First-principles data

Within rMS-RPBEl, the Rh4FeSi2(10-11) surface (R-3m, #166) (d_slab = 3.5 Å) (remark: doubtful) is found to have a spin polarization near EF of -16.82 %.

Within PBEsol, the Ni2CoFe2Mn(110) surface (P4/mmm, #123) (d_slab = 6.9 Å) is found to have a spin polarization near EF of -43.25 %.